| crystal | symmetry | method | remark | Ba3Si6N2O12–Sr3Si6N2O12 mixing energy (P-3 endmembers as reference) [meV per atom] |
|---|---|---|---|---|
| trigonal Ba2SrSi6N2O12 | P3 | DFT-PBE | doubtful: it includes the strain energy of another functional's geometry | 2.654 |